Simulation summary

Calculations on 2L α-In2Se3 (tetrahedral sides inward, AcBbA/BcCaB → AcBbA/CaAbC sliding) (biaxial strain ε = -1%, site order: bottom to top, uppercase = anion) with DFT (LDA) (remark: the same calculation in r2SCAN+rVV10 missed its lab check; a layer's own planes slip at some shifts, so it may keep its form only by symmetry) yield a Frenkel–Kontorova width of a shear-type domain wall of 3.46 nm. With rev-vdW-DF2, we obtain for bilayer HfSe2 in antiparallel alignment as it slides from the AbC AcB to the AbC BaC configuration (biaxial strain ε = -4%, site order: bottom to top, uppercase = anion) (remark: the same calculation in r2SCAN+rVV10 missed its lab check; rough, as the gap is nearly or fully closed; sensitive to the choice of valence shells) a Frenkel–Kontorova width of a shear-type domain wall of 4.35 nm. Calculations on an R-type BN bilayer whose stacking order changes from Ab Bc to Ab Ca as one layer slides over the other (stacking listed bottom to top, anions in uppercase) with rev-vdW-DF2 (remark: the same calculation in r2SCAN+rVV10 missed its lab check; sensitive to the choice of valence shells) yield a Frenkel–Kontorova width of a shear-type domain wall of 6.95 nm. Calculations on bilayer WSe2 (0° twist, sliding from AbA BcB to AbA CaC) (biaxial strain ε = +4%, site order: bottom to top, uppercase = anion) with DFT (LDA) (remark: the same calculation in r2SCAN+rVV10 missed its lab check) yield a Frenkel–Kontorova width of a shear-type domain wall of 3.25 nm.